Calculated properties

ordered Mg0.4Cd0.2Zn0.4S (space group No. 119) was studied in PBEsol, where its bulk modulus K equals 66 GPa.
Cu4 Mn1 Te4 (space group No. 121) was studied in HSE06, where its net magnetic moment μ equals 0.4 μB/atom.
Within r2SCAN, B2 V3 (space group No. 127) is found to have an average DOS within approximately ±0.4 eV of the Fermi level of 0.366 states/eV per atom.
A (110) thin film of Al3 Zn1 (approx. thickness: 8 Å, orientation: {100} (parent cubic basis), substitution: In for outermost Al) was studied in PBEsol (remark: doubtful), where its average DOS within approximately ±0.2 eV of the Fermi level equals 0.468 states/eV per atom.
Li1 Na1 Te1(100) surface (space group No. 129) (11.2 Å thick film) was studied in WC, where its E_vac − E_VBM equals 4.6 eV.
Bi_Mg in C1 Mg1 N2 (space group No. 166) (sublattice concentration 1/8) was studied in r2SCAN+rVV10, where its substitution energy E_sub equals 6.9 eV.
As1 Cd1 Cs2 H1(100) surface (space group No. 11) (21.7 Å thick film) was studied in r2SCAN, where its E_vac − E_VBM equals 2.2 eV.
Within r2SCAN, a neutral Fe vacancy (next to 2 Fe, 8 Ni and 2 Pt) in Fe3PtNi4 (space group I4/mmm) (32-atom cell, from the pure elements) is found to have a formation energy of 1.7 eV.
A 2D form of Se8 Sn3 Te1 (space group No. 166) (2 monolayers) was studied in HSE06+D3(BJ) (remark: doubtful: this k-mesh is coarse for a metal), where its electron affinity equals 5.3 eV.
ordered In0.6Al0.4P(010) surface (space group No. 8) (6.1 Å thick film) was studied in PBEsol, where its surface formation energy equals 0.8 J/m².
Within PBEsol, V_Sb^0 (site 2 of 2) in ordered Ga0.5Al0.5Sb (space group No. 21) (24 atoms per supercell, pure elements as reference) is found to have a formation energy of 2.9 eV.
Within HISS, the (110) surface of Fe3CoPt4 (space group P4/mmm) (9.5 Å film) (remark: doubtful: the cells may be in different spin or electronic states, so their differences needn't come from the stated change) is found to have an average DOS within approximately ±0.2 eV of the Fermi level of 0.289 states/eV per atom, a spin polarization around the Fermi energy of -39.24 % and a maximum spin magnetic moment on a single atom of 3.610 μB.
Ba1 Ir1 O6 Sb1(11-20) surface (space group No. 149) (8.0 Å thick film) was studied in PBEsol, where its electron affinity equals 5.4 eV.
Within BLYP, ordered In0.125Ga0.375Al0.5N (space group No. 1) is found to have a calculated largest spacing between adjacent energy levels near the Fermi level of 2.181 eV and a calculated electronic gap between occupied and empty levels of 2.181 eV.
Within r2SCAN, Ba2 Fe1 O9 Sn2 Sr1 (space group No. 156) is found to have a volume per atom of 13 Å3/atom.
Ta substituting for Th in Rb2Li2ThO4 (space group C2/m) (25% Ta) was studied in r2SCAN+D3(BJ)-ATM (remark: doubtful: the result may have an error that comes from the set-up or the analysis), where its maximum spin magnetic moment on a single atom equals 0.089 μB.